wet-etch step in which HCl in water breaks the V-O bond of the V2O5 cluster model VO(OH)2-OVO(OH)2, microsolvated by 3 additional H2O, c(preassociated etchant) = 1 mol/L, entering ligand first adds to the metal center; ωB97M-V/SMD//B3LYP-D4 (remark: this method missed its lab check; the metal has fewer neighbors than in many solids, so may react far more easily than its film; the metal may hold too few waters; ωB97M-V's barriers on metals are below measured ones; forms with a further bridge, which can be much lower, were left out); gas-phase electronic contribution to the activation free energy at 25 °C: -90.2 kJ/mol; implicit solvation contribution to the free energy barrier at 25 °C: 67.5 kJ/mol; ΔZPVE term in ΔG‡ (25 °C): 12.0 kJ/mol; thermal enthalpy contribution to the Gibbs free energy of activation at 25 °C: -1.5 kJ/mol; activation entropy term −TΔS‡ at 25 °C: 59.9 kJ/mol
Si-N bond breaking by H2O, with assistance from NH3, in the water-solvated Si(CH3)(OH)2-NHSiH3 cluster model of SiCN, with 3 extra explicit water molecules and 1 M etchant, via an associative route; ωB97M-V/SMD//B3LYP-D4 (remark: this method missed its lab check; ωB97M-V's Si-N barriers are far below those from measured etch rates); gas-phase electronic contribution to the activation free energy at 25 °C: -18.8 kJ/mol; implicit solvation contribution to the free energy barrier at 25 °C: 26.2 kJ/mol; ΔZPVE term in ΔG‡ (25 °C): 9.9 kJ/mol; thermal enthalpy contribution to the Gibbs free energy of activation at 25 °C: -5.9 kJ/mol; activation entropy term −TΔS‡ at 25 °C: 69.3 kJ/mol
wet-etch step in which HF in water breaks the Si-Ge bond of the SiGe cluster model Si(OH)3-Ge(SiH3)3, with 3 extra explicit water molecules and 1 M etchant, via an associative route; ωB97M-V/SMD//B3LYP-D4 (remark: this method missed its lab check; ωB97M-V's barriers for Ge and SiGe are far above those from measured etch rates); gas-phase electronic contribution to the activation free energy at 25 °C: -11.1 kJ/mol; implicit solvation contribution to the free energy barrier at 25 °C: -1.1 kJ/mol; ΔZPVE term in ΔG‡ (25 °C): 10.3 kJ/mol; thermal enthalpy contribution to the Gibbs free energy of activation at 25 °C: -2.6 kJ/mol; activation entropy term −TΔS‡ at 25 °C: 58.6 kJ/mol
aqueous-phase Si–O bond rupture by H2F3⁻ in a strained SiO2 model (Si(OH)2-O unit of the Si(OH)2O(SiH2O)2 ring), with 3 extra explicit water molecules and 1 M etchant, via an associative route; ωB97M-V/SMD//B3LYP-D4 (remark: this method missed its lab check); gas-phase electronic contribution to the activation free energy at 25 °C: -66.5 kJ/mol; implicit solvation contribution to the free energy barrier at 25 °C: 50.4 kJ/mol; ΔZPVE term in ΔG‡ (25 °C): 9.7 kJ/mol; thermal enthalpy contribution to the Gibbs free energy of activation at 25 °C: -3.2 kJ/mol; activation entropy term −TΔS‡ at 25 °C: 62.3 kJ/mol
acidic hydrolytic cleavage of the Ti-O bond joining TiF3 and OSi(OH)3 by H3O⁺ in aqueous solution, as a cluster model of titanium silicate, hydrolytic pathway, 1 M etchant, 3 added explicit waters; ωB97M-V/SMD//B3LYP-D4 (remark: this method missed its lab check; the metal has fewer neighbors than in many solids, so may react far more easily than its film; the metal may hold too few waters; ωB97M-V's barriers on metals are below measured ones; forms with a further bridge, which can be much lower, were left out); gas-phase electronic contribution to the activation free energy at 25 °C: 68.3 kJ/mol; implicit solvation contribution to the free energy barrier at 25 °C: -14.7 kJ/mol; ΔZPVE term in ΔG‡ (25 °C): -2.8 kJ/mol; thermal enthalpy contribution to the Gibbs free energy of activation at 25 °C: -3.9 kJ/mol; activation entropy term −TΔS‡ at 25 °C: 8.0 kJ/mol
aqueous-phase scission of the silicon–germanium bond in SiH2(GeH3)-GeH3 (a molecular model for SiGe) by the OH⁻ ion, no further explicit waters, etchant at 1 mol/L, associative path; ωB97M-V/SMD//B3LYP-D4 (remark: this method missed its lab check; with so few waters the barrier may be far off; ωB97M-V's barriers for Ge and SiGe are far above those from measured etch rates); gas-phase electronic contribution to the activation free energy at 25 °C: -124.4 kJ/mol; implicit solvation contribution to the free energy barrier at 25 °C: 120.0 kJ/mol; ΔZPVE term in ΔG‡ (25 °C): 4.4 kJ/mol; thermal enthalpy contribution to the Gibbs free energy of activation at 25 °C: -0.2 kJ/mol; activation entropy term −TΔS‡ at 25 °C: 27.5 kJ/mol
aqueous HF2⁻-induced Ge–Ge bond cleavage in Ge(OGeH3)3–GeH3, a cluster model for germanium beneath its native oxide, with 3 extra explicit water molecules and 1 M etchant, via an associative route; ωB97M-V/SMD//B3LYP-D4 (remark: this method missed its lab check; rough, as its top isn't a saddle; ωB97M-V's barriers for Ge and SiGe are far above those from measured etch rates); gas-phase electronic contribution to the activation free energy at 25 °C: 25.7 kJ/mol; implicit solvation contribution to the free energy barrier at 25 °C: 47.8 kJ/mol; ΔZPVE term in ΔG‡ (25 °C): 5.9 kJ/mol; thermal enthalpy contribution to the Gibbs free energy of activation at 25 °C: -0.8 kJ/mol; activation entropy term −TΔS‡ at 25 °C: 60.1 kJ/mol
hydrolysis of the Si–Cl bond in Si(SiH3)3–Cl (a cluster model of halogen-etched silicon) in aqueous solution, 4 additional explicit water molecules, pure water, associative mechanism; ωB97M-V/SMD//B3LYP-D4 (remark: this method missed its lab check); gas-phase electronic contribution to the activation free energy at 25 °C: -4.6 kJ/mol; implicit solvation contribution to the free energy barrier at 25 °C: -25.8 kJ/mol; ΔZPVE term in ΔG‡ (25 °C): 8.5 kJ/mol; thermal enthalpy contribution to the Gibbs free energy of activation at 25 °C: 0.7 kJ/mol; activation entropy term −TΔS‡ at 25 °C: 49.1 kJ/mol
N(CH3)4⁺-assisted Si–Ge cleavage by aqueous OH⁻ in the SiH2(OH)-GeH3 model of SiGe, 3 extra explicit H2O, [preassociated etchant] = 1 M, associative mechanism; ωB97M-V/SMD//B3LYP-D4 (remark: this method missed its lab check; ωB97M-V's barriers for Ge and SiGe are far above those from measured etch rates); gas-phase electronic contribution to the activation free energy at 25 °C: 47.5 kJ/mol; implicit solvation contribution to the free energy barrier at 25 °C: 7.3 kJ/mol; ΔZPVE term in ΔG‡ (25 °C): -9.2 kJ/mol; thermal enthalpy contribution to the Gibbs free energy of activation at 25 °C: -3.0 kJ/mol; activation entropy term −TΔS‡ at 25 °C: 7.8 kJ/mol
wet-chemical scission of the organosilicate low-k model compound Si(CH3)2(OH)–OSiH3 at its Si–O bond by HF2⁻ plus NH4⁺ in aqueous medium, 3 extra explicit H2O, [preassociated etchant] = 1 M, associative mechanism; ωB97M-V/SMD//B3LYP-D4 (remark: this method missed its lab check); gas-phase electronic contribution to the activation free energy at 25 °C: -16.0 kJ/mol; implicit solvation contribution to the free energy barrier at 25 °C: 25.3 kJ/mol; ΔZPVE term in ΔG‡ (25 °C): 8.6 kJ/mol; thermal enthalpy contribution to the Gibbs free energy of activation at 25 °C: -1.6 kJ/mol; activation entropy term −TΔS‡ at 25 °C: 56.7 kJ/mol
Zr-O cleavage by aqueous acetic acid in a Zr(OH)3-OZr(OH)3 cluster representing ZrO2, 3 extra explicit H2O, [etchant] = 1 M, incoming ligand coordinates to the metal first; ωB97M-V/SMD//B3LYP-D4 (remark: this method missed its lab check; the metal has fewer neighbors than in many solids, so may react far more easily than its film; the metal may hold too few waters; ωB97M-V's barriers on metals are below measured ones; forms with a further bridge, which can be much lower, were left out); gas-phase electronic contribution to the activation free energy at 25 °C: 43.7 kJ/mol; implicit solvation contribution to the free energy barrier at 25 °C: -0.8 kJ/mol; ΔZPVE term in ΔG‡ (25 °C): 0.2 kJ/mol; thermal enthalpy contribution to the Gibbs free energy of activation at 25 °C: -4.9 kJ/mol; activation entropy term −TΔS‡ at 25 °C: 11.6 kJ/mol
aqueous cleavage of the Si-Ge bond of SiH2-Ge on an edge of a ten-atom cage cut from silicon and capped with H, as on a (100) face, with Si elsewhere (a cluster model of SiGe) by HF, with 3 extra explicit water molecules and 1 M etchant, via an associative route; ωB97M-V/SMD//B3LYP-D4 (remark: this method missed its lab check; rough, as its top isn't a saddle; ωB97M-V's barriers for Ge and SiGe are far above those from measured etch rates); gas-phase electronic contribution to the activation free energy at 25 °C: 102.5 kJ/mol; implicit solvation contribution to the free energy barrier at 25 °C: -57.8 kJ/mol; ΔZPVE term in ΔG‡ (25 °C): 1.3 kJ/mol; thermal enthalpy contribution to the Gibbs free energy of activation at 25 °C: 2.2 kJ/mol; activation entropy term −TΔS‡ at 25 °C: 46.4 kJ/mol
aqueous cleavage of the Si-Si bond of SiF-Si at a corner of a ten-atom silicon cage capped with H, as on a (111) face (a cluster model of silicon), by HF2⁻ with NH4⁺, 3 extra explicit H2O, [preassociated etchant] = 1 M, associative mechanism; ωB97M-V/SMD//B3LYP-D4 (remark: this method missed its lab check); gas-phase electronic contribution to the activation free energy at 25 °C: 48.4 kJ/mol; implicit solvation contribution to the free energy barrier at 25 °C: -6.5 kJ/mol; ΔZPVE term in ΔG‡ (25 °C): -11.4 kJ/mol; thermal enthalpy contribution to the Gibbs free energy of activation at 25 °C: 0.9 kJ/mol; activation entropy term −TΔS‡ at 25 °C: 53.5 kJ/mol
Si-O bond breaking by H2O, with assistance from H3PO4, in the water-solvated Si(OSiH3)(OH)2-OH cluster model of SiO2, with 3 extra explicit water molecules and 1 M etchant, via an associative route; ωB97M-V/SMD//B3LYP-D4 (remark: this method missed its lab check); gas-phase electronic contribution to the activation free energy at 25 °C: -1.6 kJ/mol; implicit solvation contribution to the free energy barrier at 25 °C: 6.3 kJ/mol; ΔZPVE term in ΔG‡ (25 °C): 14.4 kJ/mol; thermal enthalpy contribution to the Gibbs free energy of activation at 25 °C: -3.7 kJ/mol; activation entropy term −TΔS‡ at 25 °C: 64.7 kJ/mol
Zr–O bond cleavage in Zr(OH)2F-OZr(OH)3 (a cluster model of ZrO2) by H2O2 in aqueous solution with the reagent's O–O bond left intact, 3 extra explicit H2O, [etchant] = 1 M, incoming ligand coordinates to the metal first; ωB97M-V/SMD//B3LYP-D4 (remark: this method missed its lab check; the metal has fewer neighbors than in many solids, so may react far more easily than its film; the metal may hold too few waters; ωB97M-V's barriers on metals are below measured ones; forms with a further bridge, which can be much lower, were left out); gas-phase electronic contribution to the activation free energy at 25 °C: 48.3 kJ/mol; implicit solvation contribution to the free energy barrier at 25 °C: 2.5 kJ/mol; ΔZPVE term in ΔG‡ (25 °C): 1.9 kJ/mol; thermal enthalpy contribution to the Gibbs free energy of activation at 25 °C: -5.4 kJ/mol; activation entropy term −TΔS‡ at 25 °C: 9.9 kJ/mol
wet-chemical oxidation of the Si-Si bond in the SiGe model cluster Si(OH)3-Si(SiH3)2GeH3 by aqueous peracetic acid, multistep oxidation in 1 M etchant with 3 extra explicit solvent waters; ωB97M-V/SMD//B3LYP-D4 (remark: this method missed its lab check); gas-phase electronic contribution to the activation free energy at 25 °C: 19.5 kJ/mol; implicit solvation contribution to the free energy barrier at 25 °C: -14.8 kJ/mol; ΔZPVE term in ΔG‡ (25 °C): 5.1 kJ/mol; thermal enthalpy contribution to the Gibbs free energy of activation at 25 °C: -2.3 kJ/mol; activation entropy term −TΔS‡ at 25 °C: 60.9 kJ/mol